{"compound": "Ga2InBAs4", "space_group": "R3m, rhombohedral", "method": "optB86b-vdW", "remark": "doubtful: it includes the strain energy of another functional's geometry", "heat of formation [eV per atom]": -0.01}
{"compound": "Au5Ta", "space_group": "C2/m, monoclinic", "method": "MACE-MPA-0 (machine-learned potential)", "remark": "doubtful: it relaxed to a cell whose proportions differ from the given one's by over 8%", "heat of formation [eV per atom]": 0.03}
{"compound": "Ga2FeSe4", "space_group": "P-42m, tetragonal", "method": "optB88-vdW", "remark": "not the ground state; doubtful: it includes the strain energy of another functional's geometry", "heat of formation [eV per atom]": -0.44}
{"compound": "Sn2Cu5Au", "space_group": "Amm2, orthorhombic", "method": "vdW-DF-cx", "remark": "doubtful: it includes the strain energy of another functional's geometry", "heat of formation [eV per atom]": 0.01}
{"compound": "Sc3N2", "space_group": "P-3m1, trigonal", "method": "PBEsol", "heat of formation [eV per atom]": -1.70}
{"compound": "In2NiPd", "space_group": "Fm-3m, cubic", "method": "PBEsol", "heat of formation [eV per atom]": -0.30}
{"compound": "In2PBi", "space_group": "I-42d", "method": "revTPSS", "remark": "doubtful: it includes the strain energy of another functional's geometry", "heat of formation [eV per atom]": 0.02}
{"compound": "Zr2HfSiO8", "space_group": "I-42m, tetragonal", "method": "LDA", "remark": "doubtful: it includes the strain energy of another functional's geometry", "heat of formation [eV per atom]": -3.70}
{"compound": "Ag2GeTeO6", "space_group": "R3", "method": "r2SCAN+D3(BJ)-ATM", "heat of formation [eV per atom]": -1.05}
{"compound": "Al2GaB6", "space_group": "R-3m", "method": "HSE06", "heat of formation [eV per atom]": 0.11}
{"compound": "Hf4AuN2S", "space_group": "P-6m2", "method": "BEEF-vdW", "heat of formation [eV per atom]": -1.27}
{"compound": "Al4LiIr5", "space_group": "P4/mmm, tetragonal", "method": "LDA", "remark": "doubtful: it includes the strain energy of another functional's geometry", "heat of formation [eV per atom]": -0.80}
{"compound": "TiSiO4", "space_group": "I-4m2", "method": "SCAN", "remark": "doubtful: it includes the strain energy of another functional's geometry", "heat of formation [eV per atom]": -3.15}
{"compound": "CuTa", "space_group": "Pmmn, orthorhombic", "method": "SCAN+rVV10", "remark": "doubtful: it includes the strain energy of another functional's geometry", "heat of formation [eV per atom]": 0.10}
{"compound": "W3NbCN3", "space_group": "P3m1, trigonal", "method": "r2SCAN+D3(BJ)-ATM", "heat of formation [eV per atom]": -0.45}
{"compound": "K2Ca2BiAs", "space_group": "P4mm", "method": "r2SCAN", "heat of formation [eV per atom]": -0.95}
{"compound": "NbTi3C2N2", "space_group": "Pmm2, orthorhombic", "method": "r2SCAN", "heat of formation [eV per atom]": -0.90}
{"compound": "Na2Rb2SeTe", "space_group": "P4mm, tetragonal", "method": "MS-PBEl", "heat of formation [eV per atom]": -1.09}
{"compound": "SnZnF6", "space_group": "R-3, rhombohedral", "method": "SCAN", "remark": "doubtful: it includes the strain energy of another functional's geometry", "heat of formation [eV per atom]": -2.67}
{"compound": "Pb5Ge2Si3", "space_group": "Imm2, orthorhombic", "method": "PET-MAD-S 1.6 (machine-learned potential)", "remark": "doubtful: it relaxed to a cell whose proportions differ from the given one's by over 8%", "heat of formation [eV per atom]": 0.28}
{"compound": "GeSi5", "space_group": "Imm2", "method": "PET-OMAD-S (machine-learned potential)", "heat of formation [eV per atom]": 0.00}
{"compound": "WTiGeSi3", "space_group": "C2, monoclinic", "method": "MS0", "heat of formation [eV per atom]": -0.20}
{"compound": "ZrPd2Si2", "space_group": "I4/mmm", "method": "PET-OMAD-S (machine-learned potential)", "heat of formation [eV per atom]": -0.88}
{"compound": "SnCa3Ge2Te6", "space_group": "P1, triclinic", "method": "PBEsol", "heat of formation [eV per atom]": -0.88}
{"compound": "NaK2RbI4", "space_group": "P2/m, monoclinic", "method": "PET-MAD-S 1.6 (machine-learned potential)", "heat of formation [eV per atom]": -1.76}
{"compound": "Al3CuY2", "space_group": "Cm, monoclinic", "method": "HSE06", "heat of formation [eV per atom]": -0.53}
{"compound": "Al4P2AsSb", "space_group": "I-4, tetragonal", "method": "PBEsol+D3", "remark": "doubtful: it includes the strain energy of another functional's geometry", "heat of formation [eV per atom]": -0.39}
{"compound": "Pt3MgO8", "space_group": "R-3m, rhombohedral", "method": "BEEF-vdW", "heat of formation [eV per atom]": -0.76}
{"compound": "Sr3CaS4", "space_group": "Cmmm", "method": "MACE-MPA-0+D3(BJ) (machine-learned potential)", "heat of formation [eV per atom]": -2.31}
{"compound": "Ir2CaGe2", "space_group": "I4/mmm, tetragonal", "method": "HSE06", "heat of formation [eV per atom]": -0.78}
{"compound": "AgAuMg2", "space_group": "P4/mmm, tetragonal", "method": "LDA", "remark": "doubtful: it includes the strain energy of another functional's geometry", "heat of formation [eV per atom]": -0.45}
{"compound": "GaZnPS", "space_group": "R3m, rhombohedral", "method": "LDA", "heat of formation [eV per atom]": -0.63}